Relaxed structures from a DFT study of Se on Ta's site at the coherent twin boundary on (112) in Ta (Im-3m)

They can include metastable forms and reference structures, such as a clean host or a free molecule. Learned potentials proposed many of the starting structures, and made any amorphous part.

A guest at one site (SeTa155), relaxed in r2SCAN with the slip held:
156
Lattice="0 -9.348 0 8.5867 4.674 0 0 0 35.1495" pbc="T T T"
Ta 0.511 -2.337 0.647
Ta 0.509 -7.011 0.655
Ta 3.371 -7.011 0.654
Ta 3.369 -2.337 0.652
Ta 6.228 -2.337 0.659
Ta 6.234 2.337 0.655
Ta 2.417 -4.677 2.003
Ta 5.281 -4.678 2.009
Ta 8.143 -4.676 2
Ta 2.417 0.003 2.002
Ta 5.28 0.004 2.009
Ta 8.143 0.002 2
Ta 7.169 -2.337 3.344
Ta 4.312 2.337 3.348
Ta 7.171 2.337 3.349
Ta 1.439 -7.011 3.35
Ta 1.451 -2.337 3.351
Ta 4.314 -2.337 3.362
Ta 0.476 -4.668 4.703
Ta 3.343 -4.676 4.716
Ta 6.2 -4.679 4.705
Ta 0.477 -0.007 4.703
Ta 3.343 0.002 4.715
Ta 6.2 0.005 4.705
Ta 2.381 -7.011 6.031
Ta 2.389 -2.337 6.037
Ta 8.078 -2.337 6.033
Ta 8.098 2.337 6.049
Ta 5.245 -2.337 6.073
Ta 5.214 2.337 6.067
Ta 1.406 -4.655 7.348
Ta 1.407 -0.02 7.348
Ta 4.243 -4.687 7.397
Ta 7.098 -4.724 7.355
Ta 4.243 0.013 7.397
Ta 7.098 0.05 7.355
Se 0.526 -7.013 8.618
Ta 3.356 -7.011 8.821
Ta 0.557 -2.337 8.751
Ta 3.42 -2.337 8.765
Ta 6.321 -2.337 8.77
Ta 6.271 2.337 8.789
Ta 2.05 -4.684 10.111
Ta 4.886 -4.673 10.122
Ta 7.72 -4.684 10.107
Ta 2.051 0.01 10.112
Ta 4.886 -0.001 10.122
Ta 7.72 0.01 10.107
Ta 0.097 -7.011 11.425
Ta 0.02 -2.337 11.505
Ta 2.888 -2.337 11.52
Ta 5.785 -2.337 11.493
Ta 5.773 2.337 11.533
Ta 2.967 -7.011 11.598
Ta 0.984 -4.7 12.806
Ta 6.723 -4.66 12.811
Ta 3.851 -4.646 12.836
Ta 0.985 0.027 12.805
Ta 3.851 -0.027 12.836
Ta 6.723 -0.013 12.811
Ta 1.934 -7.011 14.197
Ta 1.935 -2.337 14.171
Ta 4.809 -2.337 14.175
Ta 7.678 -2.337 14.169
Ta 4.803 2.337 14.187
Ta 7.668 2.337 14.167
Ta 0.031 -4.675 15.514
Ta 2.892 -4.669 15.53
Ta 5.758 -4.668 15.517
Ta 0.031 0.002 15.514
Ta 2.892 -0.005 15.53
Ta 5.758 -0.006 15.517
Ta 0.976 -7.011 16.867
Ta 3.839 -7.011 16.879
Ta 0.968 -2.337 16.868
Ta 3.831 -2.337 16.879
Ta 6.697 -2.337 16.868
Ta 6.695 2.337 16.859
Ta 1.917 -4.671 18.224
Ta 4.78 -4.672 18.226
Ta 7.639 -4.675 18.221
Ta 1.917 -0.003 18.224
Ta 4.78 -0.003 18.226
Ta 7.639 0 18.221
Ta 0 -7.011 19.571
Ta 2.862 -7.011 19.572
Ta 2.861 -2.337 19.576
Ta 5.726 -2.337 19.571
Ta 5.722 2.337 19.571
Ta 8.583 2.337 19.571
Ta 0.949 -4.673 20.921
Ta 3.811 -4.675 20.925
Ta 6.674 -4.674 20.919
Ta 0.949 -0.001 20.921
Ta 3.811 0 20.925
Ta 6.674 0 20.919
Ta 1.908 -7.011 22.27
Ta 1.908 -2.337 22.273
Ta 4.772 -2.337 22.273
Ta 7.634 -2.337 22.27
Ta 4.77 2.337 22.274
Ta 7.631 2.337 22.271
Ta 0.011 -4.673 23.626
Ta 2.874 -4.675 23.626
Ta 5.736 -4.675 23.627
Ta 0.011 -0.001 23.626
Ta 2.874 0 23.626
Ta 5.736 0 23.627
Ta 0.964 -7.011 24.932
Ta 3.825 -7.011 24.933
Ta 0.965 -2.337 24.932
Ta 3.828 -2.337 24.933
Ta 6.688 -2.337 24.932
Ta 6.689 2.337 24.933
Ta 1.828 -4.675 26.338
Ta 4.69 -4.674 26.339
Ta 7.552 -4.674 26.338
Ta 1.827 0 26.338
Ta 4.69 0 26.34
Ta 7.552 0 26.338
Ta 0.415 -7.011 27.687
Ta 3.279 -7.011 27.687
Ta 0.419 -2.337 27.686
Ta 3.282 -2.337 27.689
Ta 6.142 -2.337 27.689
Ta 6.141 2.337 27.689
Ta 2.431 -4.673 29.086
Ta 5.293 -4.674 29.088
Ta 8.155 -4.674 29.087
Ta 2.431 -0.001 29.086
Ta 5.293 0 29.088
Ta 8.155 0 29.087
Ta 1.483 -7.011 30.395
Ta 1.482 -2.337 30.395
Ta 4.346 -2.337 30.398
Ta 7.208 -2.337 30.397
Ta 4.345 2.337 30.395
Ta 7.206 2.337 30.395
Ta 0.518 -4.674 31.75
Ta 3.381 -4.674 31.752
Ta 6.243 -4.673 31.752
Ta 0.518 0.001 31.75
Ta 3.381 0.001 31.752
Ta 6.243 0 31.752
Ta 2.422 -7.011 33.102
Ta 2.421 -2.337 33.101
Ta 5.283 -2.337 33.105
Ta 8.146 -2.337 33.102
Ta 5.283 2.337 33.101
Ta 8.145 2.337 33.098
Ta 1.464 -4.675 34.449
Ta 7.187 -4.675 34.449
Ta 1.464 0.001 34.449
Ta 7.187 0.001 34.449
Ta 4.325 -4.673 34.452
Ta 4.325 0 34.452

A guest at one site (SeTa155), relaxed in r2SCAN with the slip held:
156
Lattice="0 -9.348 0 8.5867 4.674 0 0 0 35.1495" pbc="T T T"
Ta 0.481 -7.006 0.653
Ta 3.341 -7.012 0.663
Ta 0.481 -2.341 0.653
Ta 3.341 -2.336 0.663
Ta 6.203 -2.329 0.67
Ta 6.203 2.328 0.67
Ta 2.398 -4.674 2.003
Ta 5.254 -4.674 2.015
Ta 8.107 -4.674 1.982
Ta 2.392 0 2.017
Ta 5.266 0 2.017
Ta 8.12 0 2.017
Ta 1.442 -6.995 3.354
Ta 1.442 -2.353 3.354
Ta 4.308 -2.331 3.378
Ta 7.165 -2.333 3.371
Ta 4.308 2.331 3.378
Ta 7.165 2.333 3.371
Ta 0.46 0 4.594
Ta 0.499 -4.674 4.72
Ta 3.385 -4.674 4.699
Ta 6.236 -4.674 4.724
Ta 3.34 0 4.708
Ta 6.192 0 4.727
Ta 8.129 -2.319 6.049
Ta 8.129 2.318 6.049
Ta 2.431 -6.965 6.053
Ta 2.431 -2.382 6.054
Ta 5.265 -2.342 6.093
Ta 5.265 2.342 6.093
Se 1.443 0.002 7.097
Ta 1.479 -4.674 7.377
Ta 4.344 -4.675 7.376
Ta 7.263 -4.675 7.424
Ta 4.298 -0.001 7.375
Ta 7.197 0 7.37
Ta 0.657 -7.023 8.765
Ta 3.544 -6.943 8.807
Ta 3.545 -2.406 8.807
Ta 0.659 -2.324 8.764
Ta 6.387 -2.346 8.788
Ta 6.387 2.345 8.787
Ta 2.003 -4.674 10.123
Ta 1.956 0 10.074
Ta 4.874 0 10.077
Ta 7.753 0 10.104
Ta 4.856 -4.675 10.177
Ta 7.641 -4.674 10.244
Ta 2.837 -7.048 11.503
Ta 2.837 -2.3 11.503
Ta 5.71 -2.332 11.526
Ta 8.585 -2.332 11.496
Ta 5.71 2.331 11.526
Ta 8.586 2.332 11.495
Ta 0.942 -4.674 12.828
Ta 3.793 -4.674 12.85
Ta 0.96 0 12.81
Ta 3.828 0 12.804
Ta 6.678 0 12.836
Ta 6.657 -4.674 12.871
Ta 1.924 -7.014 14.177
Ta 1.924 -2.334 14.177
Ta 4.782 -2.329 14.195
Ta 7.65 -2.33 14.185
Ta 4.782 2.328 14.195
Ta 7.65 2.33 14.185
Ta 0.019 -4.674 15.537
Ta 2.884 -4.674 15.534
Ta 5.747 -4.674 15.54
Ta 0.027 0 15.527
Ta 2.889 0 15.525
Ta 5.746 0 15.543
Ta 0.981 -7.012 16.883
Ta 3.843 -7.014 16.887
Ta 0.981 -2.336 16.883
Ta 3.843 -2.335 16.887
Ta 6.708 -2.337 16.89
Ta 6.708 2.337 16.891
Ta 1.933 -4.674 18.231
Ta 4.799 -4.674 18.237
Ta 7.661 -4.674 18.239
Ta 1.934 0 18.232
Ta 4.796 0 18.241
Ta 7.657 0 18.241
Ta 0.025 -7.011 19.585
Ta 2.887 -7.011 19.582
Ta 0.025 -2.337 19.586
Ta 2.887 -2.337 19.582
Ta 5.75 -2.337 19.588
Ta 5.75 2.336 19.588
Ta 0.98 -4.674 20.934
Ta 3.841 -4.674 20.934
Ta 6.704 -4.674 20.935
Ta 0.979 0 20.934
Ta 3.841 0 20.937
Ta 6.705 0 20.938
Ta 1.939 -7.011 22.283
Ta 1.939 -2.337 22.283
Ta 4.801 -2.337 22.286
Ta 7.663 -2.338 22.287
Ta 4.801 2.337 22.286
Ta 7.663 2.337 22.287
Ta 0.041 -4.674 23.64
Ta 2.903 -4.674 23.638
Ta 5.765 -4.674 23.641
Ta 0.041 0 23.639
Ta 2.903 0 23.638
Ta 5.764 0 23.642
Ta 0.99 -7.011 24.947
Ta 3.853 -7.011 24.948
Ta 0.99 -2.338 24.947
Ta 3.853 -2.337 24.948
Ta 6.714 -2.337 24.95
Ta 6.714 2.337 24.95
Ta 1.84 -4.674 26.349
Ta 7.566 -4.674 26.35
Ta 1.839 0 26.347
Ta 7.564 0 26.35
Ta 4.703 -4.674 26.351
Ta 4.702 0 26.35
Ta 0.395 -7.011 27.696
Ta 3.257 -7.011 27.696
Ta 0.395 -2.337 27.696
Ta 3.257 -2.337 27.696
Ta 6.119 -2.338 27.699
Ta 6.119 2.337 27.699
Ta 2.397 -4.674 29.101
Ta 5.26 -4.674 29.106
Ta 8.122 -4.674 29.105
Ta 2.4 0 29.098
Ta 5.261 0 29.103
Ta 8.123 0 29.101
Ta 1.444 -7.012 30.406
Ta 1.444 -2.336 30.406
Ta 4.308 -2.336 30.411
Ta 7.169 -2.337 30.411
Ta 4.308 2.335 30.411
Ta 7.169 2.337 30.411
Ta 0.478 -4.674 31.76
Ta 3.342 -4.674 31.761
Ta 6.203 -4.674 31.766
Ta 0.479 0 31.761
Ta 3.341 0 31.763
Ta 6.202 0 31.762
Ta 2.383 -7.011 33.108
Ta 2.383 -2.337 33.108
Ta 5.243 -2.336 33.115
Ta 8.107 -2.337 33.11
Ta 5.243 2.336 33.115
Ta 8.107 2.337 33.11
Ta 1.43 -4.674 34.455
Ta 4.289 -4.674 34.462
Ta 7.149 -4.674 34.471
Ta 1.433 0 34.462
Ta 4.292 0 34.472
Ta 7.153 0 34.464

A guest at one site (SeTa155), relaxed in r2SCAN with the slip held:
156
Lattice="0 -9.348 0 8.5867 4.674 0 0 0 35.1495" pbc="T T T"
Ta 6.211 2.337 0.637
Ta 0.494 -7.011 0.665
Ta 3.342 -7.011 0.654
Ta 0.488 -2.337 0.663
Ta 3.351 -2.337 0.668
Ta 6.215 -2.337 0.675
Ta 2.394 -4.681 2.032
Ta 5.258 -4.671 2.013
Ta 8.121 -4.663 1.992
Ta 2.395 0.008 2.032
Ta 5.258 -0.002 2.013
Ta 8.12 -0.01 1.992
Ta 1.446 -2.336 3.349
Ta 4.336 2.338 3.307
Ta 7.158 2.338 3.336
Ta 1.458 -7.01 3.39
Ta 4.311 -2.337 3.354
Ta 7.192 -2.336 3.384
Ta 3.349 -4.681 4.708
Ta 6.199 -4.673 4.706
Ta 0.442 -4.627 4.665
Ta 0.443 -0.045 4.665
Ta 3.349 0.008 4.707
Ta 6.199 0 4.706
Ta 2.377 -2.337 6.046
Ta 5.299 2.337 6.048
Ta 5.238 -2.337 6.056
Ta 8.146 -2.337 6.055
Ta 8.127 2.337 6.061
Se 2.531 -7.012 6.238
Ta 1.431 -4.66 7.344
Ta 1.432 -0.015 7.344
Ta 4.304 -4.678 7.388
Ta 7.18 -4.667 7.356
Ta 4.304 0.004 7.388
Ta 7.18 -0.007 7.356
Ta 0.565 -7.012 8.79
Ta 0.598 -2.338 8.777
Ta 3.465 -2.337 8.758
Ta 6.326 -2.338 8.772
Ta 6.331 2.337 8.77
Ta 3.491 -7.011 8.85
Ta 2.018 -4.674 10.106
Ta 4.889 -4.674 10.122
Ta 7.749 -4.678 10.119
Ta 2.019 -0.001 10.107
Ta 4.889 -0.001 10.122
Ta 7.749 0.003 10.119
Ta 0.004 -7.011 11.52
Ta 2.874 -7.011 11.538
Ta 0.011 -2.337 11.524
Ta 2.869 -2.337 11.515
Ta 5.73 -2.337 11.529
Ta 5.732 2.337 11.522
Ta 0.965 -4.67 12.827
Ta 3.829 -4.671 12.831
Ta 6.689 -4.674 12.835
Ta 0.965 -0.004 12.827
Ta 3.829 -0.003 12.831
Ta 6.689 0 12.835
Ta 1.934 -7.011 14.18
Ta 1.932 -2.337 14.184
Ta 4.791 -2.337 14.187
Ta 7.656 -2.337 14.185
Ta 4.794 2.337 14.185
Ta 7.654 2.337 14.184
Ta 0.024 -4.674 15.534
Ta 2.886 -4.674 15.537
Ta 5.748 -4.673 15.539
Ta 0.024 0 15.534
Ta 2.886 0 15.537
Ta 5.748 -0.001 15.539
Ta 0.978 -7.011 16.882
Ta 3.838 -7.011 16.888
Ta 0.977 -2.337 16.886
Ta 3.839 -2.337 16.885
Ta 6.703 -2.337 16.887
Ta 6.701 2.337 16.887
Ta 1.926 -4.674 18.233
Ta 4.789 -4.674 18.235
Ta 7.651 -4.674 18.234
Ta 1.926 0 18.233
Ta 4.789 0 18.235
Ta 7.651 0 18.234
Ta 0.012 -7.011 19.583
Ta 2.873 -7.011 19.585
Ta 0.012 -2.337 19.585
Ta 2.873 -2.337 19.586
Ta 5.737 -2.337 19.586
Ta 5.736 2.337 19.587
Ta 0.966 -4.674 20.934
Ta 3.828 -4.674 20.936
Ta 6.69 -4.674 20.935
Ta 0.966 0 20.934
Ta 3.828 0 20.936
Ta 6.69 0 20.935
Ta 1.924 -7.011 22.284
Ta 1.924 -2.337 22.283
Ta 4.787 -2.337 22.284
Ta 7.649 -2.337 22.283
Ta 4.786 2.337 22.285
Ta 7.648 2.337 22.283
Ta 0.027 -4.674 23.638
Ta 2.889 -4.674 23.639
Ta 5.751 -4.674 23.639
Ta 0.027 0 23.638
Ta 2.889 0 23.639
Ta 5.751 0 23.639
Ta 0.978 -7.011 24.945
Ta 3.841 -7.011 24.947
Ta 0.979 -2.337 24.945
Ta 3.841 -2.337 24.946
Ta 6.702 -2.337 24.945
Ta 6.703 2.337 24.946
Ta 1.833 -4.674 26.348
Ta 4.697 -4.674 26.349
Ta 7.559 -4.673 26.348
Ta 1.833 0 26.348
Ta 4.697 0 26.349
Ta 7.559 0 26.348
Ta 0.406 -7.011 27.698
Ta 3.269 -7.011 27.699
Ta 0.404 -2.337 27.695
Ta 3.266 -2.337 27.697
Ta 6.13 -2.337 27.697
Ta 6.13 2.337 27.696
Ta 2.411 -4.674 29.1
Ta 5.273 -4.674 29.1
Ta 8.136 -4.674 29.1
Ta 2.411 0 29.1
Ta 5.273 0 29.1
Ta 8.136 0 29.1
Ta 1.461 -7.011 30.406
Ta 1.46 -2.337 30.407
Ta 4.322 -2.337 30.407
Ta 7.186 -2.337 30.407
Ta 4.325 2.337 30.409
Ta 7.186 2.337 30.406
Ta 0.495 -4.676 31.759
Ta 3.358 -4.673 31.762
Ta 6.22 -4.672 31.756
Ta 0.495 0.002 31.759
Ta 3.358 -0.001 31.762
Ta 6.22 -0.002 31.756
Ta 2.398 -7.011 33.115
Ta 2.402 -2.337 33.113
Ta 5.258 -2.337 33.108
Ta 8.12 -2.337 33.116
Ta 5.262 2.337 33.105
Ta 8.125 2.337 33.114
Ta 1.443 -4.675 34.465
Ta 4.306 -4.674 34.462
Ta 7.169 -4.673 34.457
Ta 1.443 0.001 34.465
Ta 4.306 0 34.462
Ta 7.169 -0.001 34.457

A guest at one site (SeTa155), relaxed in r2SCAN with the slip held:
156
Lattice="0 -9.348 0 8.5867 4.674 0 0 0 35.1495" pbc="T T T"
Ta 0.462 -6.979 0.628
Ta 3.363 -6.983 0.648
Ta 0.46 -2.37 0.627
Ta 3.361 -2.361 0.652
Ta 6.207 -2.341 0.663
Ta 6.206 2.341 0.662
Ta 2.406 -4.673 1.999
Ta 5.266 -4.674 2.001
Ta 8.143 -4.675 2.007
Se 2.489 0.009 1.964
Ta 5.305 -0.001 1.997
Ta 8.148 -0.001 2.006
Ta 1.445 -7.007 3.345
Ta 1.446 -2.339 3.343
Ta 7.199 -2.342 3.342
Ta 7.198 2.341 3.342
Ta 4.346 -2.36 3.369
Ta 4.344 2.357 3.368
Ta 0.496 -4.674 4.704
Ta 3.367 -4.675 4.693
Ta 6.237 -4.675 4.711
Ta 0.478 0 4.741
Ta 3.361 -0.001 4.719
Ta 6.218 -0.001 4.684
Ta 2.401 -7.013 6.035
Ta 2.401 -2.336 6.035
Ta 8.123 -2.334 6.048
Ta 8.122 2.333 6.047
Ta 5.261 -2.337 6.052
Ta 5.261 2.336 6.051
Ta 1.444 -4.674 7.359
Ta 4.304 -4.675 7.354
Ta 7.164 -4.675 7.37
Ta 1.455 0 7.359
Ta 4.305 -0.001 7.365
Ta 7.169 0 7.351
Ta 0.58 -7.009 8.761
Ta 3.442 -7.012 8.758
Ta 0.58 -2.339 8.761
Ta 3.441 -2.337 8.758
Ta 6.306 -2.339 8.76
Ta 6.305 2.338 8.76
Ta 2.018 -4.674 10.113
Ta 4.88 -4.674 10.107
Ta 7.739 -4.674 10.113
Ta 2.012 0 10.104
Ta 4.881 0 10.111
Ta 7.744 0 10.108
Ta 0.011 -7.01 11.514
Ta 2.874 -7.012 11.514
Ta 0.011 -2.338 11.514
Ta 2.874 -2.336 11.514
Ta 5.736 -2.339 11.517
Ta 5.736 2.338 11.517
Ta 0.963 -4.674 12.823
Ta 3.825 -4.674 12.823
Ta 6.687 -4.674 12.825
Ta 0.963 0 12.82
Ta 3.826 0 12.821
Ta 6.687 0 12.82
Ta 1.928 -7.011 14.176
Ta 1.928 -2.337 14.176
Ta 4.79 -2.337 14.176
Ta 7.652 -2.337 14.176
Ta 4.79 2.337 14.176
Ta 7.652 2.337 14.176
Ta 0.024 -4.674 15.527
Ta 2.886 -4.674 15.527
Ta 5.749 -4.674 15.527
Ta 0.025 0 15.526
Ta 2.887 0 15.526
Ta 5.75 0 15.527
Ta 0.979 -7.012 16.876
Ta 3.84 -7.011 16.876
Ta 0.979 -2.336 16.876
Ta 3.84 -2.337 16.876
Ta 6.703 -2.337 16.876
Ta 6.703 2.337 16.876
Ta 1.927 -4.674 18.227
Ta 4.789 -4.674 18.227
Ta 7.651 -4.674 18.227
Ta 1.927 0 18.227
Ta 4.789 0 18.228
Ta 7.651 0 18.226
Ta 0.014 -7.011 19.578
Ta 2.876 -7.011 19.578
Ta 0.014 -2.337 19.578
Ta 2.876 -2.336 19.578
Ta 5.738 -2.337 19.577
Ta 5.738 2.337 19.578
Ta 0.968 -4.674 20.927
Ta 3.83 -4.674 20.927
Ta 6.692 -4.674 20.927
Ta 0.968 0 20.928
Ta 3.83 0 20.928
Ta 6.692 0 20.926
Ta 1.926 -7.011 22.278
Ta 1.926 -2.337 22.278
Ta 4.788 -2.337 22.277
Ta 7.65 -2.337 22.277
Ta 4.788 2.337 22.277
Ta 7.65 2.337 22.277
Ta 0.029 -4.674 23.632
Ta 2.891 -4.674 23.633
Ta 5.752 -4.674 23.632
Ta 0.027 0 23.633
Ta 2.89 0 23.632
Ta 5.753 0 23.631
Ta 0.978 -7.012 24.941
Ta 3.84 -7.012 24.94
Ta 0.978 -2.336 24.941
Ta 3.84 -2.336 24.94
Ta 6.702 -2.337 24.939
Ta 6.702 2.338 24.939
Ta 1.831 -4.674 26.343
Ta 4.693 -4.674 26.343
Ta 7.559 -4.674 26.346
Ta 1.836 0 26.344
Ta 4.697 0 26.343
Ta 7.557 0 26.341
Ta 0.404 -7.012 27.692
Ta 3.265 -7.011 27.692
Ta 0.404 -2.336 27.692
Ta 3.265 -2.336 27.692
Ta 6.128 -2.338 27.689
Ta 6.128 2.338 27.689
Ta 2.411 -4.674 29.094
Ta 5.27 -4.674 29.092
Ta 8.133 -4.674 29.102
Ta 2.41 0 29.1
Ta 5.273 0 29.095
Ta 8.137 0 29.096
Ta 1.458 -7.01 30.405
Ta 1.457 -2.338 30.406
Ta 4.319 -2.335 30.404
Ta 7.183 -2.335 30.402
Ta 4.319 2.336 30.404
Ta 7.183 2.335 30.402
Ta 6.215 0 31.741
Ta 0.487 -4.674 31.758
Ta 3.352 -4.673 31.759
Ta 6.214 -4.674 31.761
Ta 0.489 0 31.752
Ta 3.348 0 31.761
Ta 2.388 -7.01 33.121
Ta 2.387 -2.337 33.122
Ta 5.253 -2.335 33.112
Ta 8.113 -2.34 33.099
Ta 5.253 2.335 33.112
Ta 8.113 2.34 33.098
Ta 4.311 -4.673 34.446
Ta 1.433 0 34.444
Ta 4.31 0 34.437
Ta 7.138 0 34.443
Ta 1.436 -4.674 34.455
Ta 7.18 -4.674 34.466

A guest at one site (SeTa155), relaxed in r2SCAN with the slip held:
156
Lattice="0 -9.348 0 8.5867 4.674 0 0 0 35.1495" pbc="T T T"
Se 0.525 -7.008 0.611
Ta 3.354 -2.337 0.648
Ta 3.376 -7.011 0.65
Ta 0.497 -2.336 0.65
Ta 6.22 -2.338 0.655
Ta 6.23 2.336 0.654
Ta 5.292 -4.672 1.99
Ta 8.131 -4.683 1.998
Ta 2.444 -4.642 2.015
Ta 2.445 -0.032 2.015
Ta 5.292 -0.002 1.99
Ta 8.131 0.009 1.999
Ta 1.458 -7.012 3.345
Ta 1.463 -2.337 3.346
Ta 4.313 2.337 3.337
Ta 4.339 -2.337 3.359
Ta 7.167 -2.337 3.381
Ta 7.179 2.337 3.354
Ta 0.508 -4.677 4.679
Ta 3.369 -4.675 4.699
Ta 6.229 -4.676 4.69
Ta 0.508 0.002 4.679
Ta 3.369 0.001 4.699
Ta 6.229 0.002 4.69
Ta 2.398 -2.337 6.044
Ta 8.129 -2.337 6.047
Ta 5.264 2.337 6.043
Ta 8.127 2.337 6.045
Ta 2.401 -7.011 6.05
Ta 5.258 -2.337 6.061
Ta 1.446 -4.673 7.353
Ta 4.308 -4.673 7.355
Ta 7.171 -4.672 7.354
Ta 1.446 -0.001 7.354
Ta 4.308 -0.001 7.355
Ta 7.171 -0.002 7.354
Ta 0.587 -7.011 8.754
Ta 3.453 -7.011 8.755
Ta 0.588 -2.337 8.759
Ta 3.447 -2.337 8.754
Ta 6.309 -2.337 8.758
Ta 6.316 2.337 8.762
Ta 2.016 -4.674 10.11
Ta 4.878 -4.674 10.109
Ta 7.74 -4.674 10.107
Ta 2.016 0 10.11
Ta 4.878 0 10.109
Ta 7.74 -0.001 10.107
Ta 0.011 -7.011 11.509
Ta 2.873 -7.011 11.511
Ta 0.009 -2.337 11.509
Ta 2.871 -2.337 11.511
Ta 5.734 -2.337 11.512
Ta 5.735 2.337 11.509
Ta 0.96 -4.675 12.819
Ta 3.822 -4.674 12.818
Ta 6.685 -4.675 12.818
Ta 0.96 0 12.819
Ta 3.822 0 12.818
Ta 6.685 0 12.819
Ta 1.927 -7.011 14.174
Ta 1.926 -2.337 14.174
Ta 4.788 -2.337 14.174
Ta 7.651 -2.337 14.173
Ta 4.789 2.337 14.173
Ta 7.651 2.337 14.173
Ta 0.023 -4.674 15.524
Ta 2.885 -4.674 15.525
Ta 5.747 -4.674 15.524
Ta 0.023 0 15.524
Ta 2.885 0 15.525
Ta 5.747 0 15.524
Ta 0.977 -7.011 16.874
Ta 3.839 -7.011 16.874
Ta 0.977 -2.337 16.874
Ta 3.839 -2.337 16.874
Ta 6.701 -2.337 16.874
Ta 6.701 2.337 16.873
Ta 1.927 -4.674 18.225
Ta 4.789 -4.674 18.225
Ta 7.651 -4.674 18.224
Ta 1.927 0 18.225
Ta 4.789 0 18.225
Ta 7.651 0 18.224
Ta 0.014 -7.011 19.576
Ta 2.876 -7.011 19.575
Ta 0.014 -2.337 19.575
Ta 2.877 -2.337 19.576
Ta 5.739 -2.337 19.576
Ta 5.738 2.337 19.575
Ta 0.968 -4.674 20.925
Ta 3.831 -4.674 20.925
Ta 6.693 -4.674 20.925
Ta 0.968 0 20.925
Ta 3.831 0 20.925
Ta 6.693 0 20.925
Ta 1.926 -7.011 22.276
Ta 1.926 -2.337 22.276
Ta 4.788 -2.337 22.276
Ta 7.651 -2.337 22.275
Ta 4.79 2.337 22.275
Ta 7.652 2.337 22.275
Ta 0.03 -4.675 23.63
Ta 2.892 -4.674 23.631
Ta 5.755 -4.674 23.631
Ta 0.031 0.001 23.63
Ta 2.893 0 23.631
Ta 5.755 0 23.631
Ta 0.979 -7.011 24.94
Ta 3.843 -7.011 24.938
Ta 0.982 -2.337 24.939
Ta 3.843 -2.337 24.941
Ta 6.705 -2.337 24.939
Ta 6.706 2.337 24.938
Ta 1.837 -4.675 26.342
Ta 4.699 -4.675 26.341
Ta 7.561 -4.674 26.338
Ta 1.837 0.001 26.342
Ta 4.699 0.001 26.341
Ta 7.561 0 26.338
Ta 0.403 -7.011 27.695
Ta 3.266 -7.011 27.694
Ta 0.402 -2.337 27.689
Ta 3.26 -2.337 27.687
Ta 6.122 -2.337 27.695
Ta 6.129 2.337 27.694
Ta 2.403 -4.676 29.096
Ta 5.266 -4.677 29.095
Ta 8.129 -4.675 29.094
Ta 2.403 0.002 29.096
Ta 5.266 0.003 29.095
Ta 8.128 0.001 29.094
Ta 1.447 -7.011 30.406
Ta 1.45 -2.336 30.401
Ta 4.312 -2.337 30.406
Ta 7.173 -2.337 30.395
Ta 4.317 2.337 30.391
Ta 7.176 2.337 30.404
Ta 0.48 -4.673 31.766
Ta 3.346 -4.675 31.762
Ta 6.205 -4.674 31.751
Ta 0.48 0 31.767
Ta 3.346 0.002 31.763
Ta 6.206 -0.001 31.751
Ta 2.399 -7.01 33.085
Ta 2.401 -2.336 33.093
Ta 5.266 -2.337 33.112
Ta 8.11 -2.338 33.089
Ta 5.233 2.336 33.094
Ta 8.113 2.336 33.103
Ta 7.137 -4.706 34.432
Ta 1.451 -4.649 34.446
Ta 1.45 -0.022 34.447
Ta 7.138 0.03 34.433
Ta 4.292 -4.672 34.462
Ta 4.292 -0.001 34.462
